Simulation summary

At the HSE06 level, a neutral Sn vacancy defect (Vac_Sn) (site 3 of 3) in Ga3 Mg1 Sn4 Sr2 [P-4m2] (30-atom cell, from the pure elements) (remark: doubtful: it includes the strain energy of another functional's geometry) shows a formation energy of 0.72 eV.
According to HISS, a B-on-C substitution (B_C) (site 2 of 3) in C3 Mo4 Si1 [Pmm2] (16.7% B) has a density of states within about 0.4 eV of the Fermi level of 0.313 states/eV per atom.
According to r2SCAN+rVV10, the (100) surface of CsCo3O6 [C2/m] (9.4 Å film) has a magnetic moment of 0.20 μB per atom.
At the r2SCAN+rVV10 level, Sc substituting for Hf in HfTe5 [Cmcm] (1 in 6) shows a calculated gap between filled and empty levels of 0.000 eV.
At the PBEsol level, the Mo8 Ta1 W2 (110) surface [C2/m] (12.4 Å film) shows a surface energy of 3.52 J/m².
At the PET-OMAD-S (machine-learned potential) level, LaZr8 [I4/mmm] shows a lowest optical phonon at the zone centre (negative if imaginary) of 65.53 cm⁻¹.
According to HSE06, Pt1 Ti1 [P4/mmm] has a density of states within about 0.4 eV of the Fermi level of 0.753 states/eV per atom.
At the EV93 level, the (100) surface of Rh3Cu [I4/mmm] (9.3 Å film) shows a calculated band gap of 0.00 eV.
According to PBEsol, ordered Sr0.5Ca0.5Si2 [I-4m2] has a volume of 21.0 Å³ per atom.
At the r²SCAN level, B6 P5 Sb1 [Cm] shows a lattice constant a of 17.12 Å, a lattice constant b of 3.290 Å and a lattice constant c of 5.715 Å.
At the r²SCAN level, a N-on-O substitution (N_O) (next to 2 Sc, 1 V and 1 Zn) in O4 Sc1 V1 Zn1 [Imma] (1 in 16) shows a spin polarisation near the Fermi level of 99.87 %, a net spin moment of the cell of 7 μB and a largest spin moment on one atom of 1.640 μB.
At the optB88-vdW level, a neutral Sn-on-Zr antisite defect (Sn_Zr) in Hf2 S10 Sn1 Zr2 [P-1] (30-atom cell, from the pure elements) (remark: doubtful: it includes the strain energy of another functional's geometry) shows a formation energy of 4.25 eV.
According to r²SCAN, Ga5 In2 Sb7 [I-4m2] has a lattice constant a of 4.422 Å and a lattice constant c of 43.82 Å.
At the r²SCAN level, a neutral Mo-on-Ti antisite defect (Mo_Ti) (10-fold site) in B4 Mo2 Ti3 W1 [Amm2] (30-atom cell, from the pure elements) shows a formation energy of 0.11 eV.
At the PBEsol level, As1 C2 Se1 Zr4 [P-6m2] shows a calculated band gap of 0.00 eV.
According to HSE06+D3, a 2D sheet of zirconium diselenide [R-3m] (2 layers) (remark: doubtful) has an electron effective mass of 0.38 electron masses.
According to optB88-vdW, an As-on-Se substitution (As_Se) (3-fold site) in In2 Se3 Zr1 [P2_1/m] (1 in 12) has a substitution energy of 1.35 eV.
According to r²SCAN, a neutral Fr vacancy defect (Vac_Fr) in Au4 Fr1 K1 P2 [I-4m2] (32-atom cell) has a calculated widest gap near the Fermi level of 1.454 eV and a calculated gap between filled and empty levels of 0.000 eV.
According to r2SCAN+rVV10, a neutral Ru-on-Al antisite defect (Ru_Al) (8-fold site) in Al3 Co1 Ru2 [P4/nmm] (24-atom cell, from the pure elements) has a formation energy of 2.05 eV.
At the r²SCAN level, As1 Cd1 Cs2 H1 [P2_1/m] shows an electron effective mass of 0.39 electron masses.
According to r²SCAN, the Nb1 Ti2 Zn3 (110) surface [P4/mmm] (6.0 Å film) has a mean distance to the nearest neighbour of 2.716 Å, a distance between the film's outermost nuclei of 4.021 Å and a shortest distance between two atoms of 2.696 Å.
According to PBEsol, a neutral Co-on-Rh antisite defect (Co_Rh) in Al3 Co2 Rh1 [P4/mmm] (24-atom cell, from the pure elements) has a formation energy of 1.00 eV.
According to rMS-RPBEl, the At1 Ba1 Bi1 Sr1 (11-20) surface [R3m] (7.5 Å film) has an ionization energy of 3.11 eV.
At the AM05 level, Cu5Ge [Cmmm] shows a density of states within about 0.4 eV of the Fermi level of 0.318 states/eV per atom.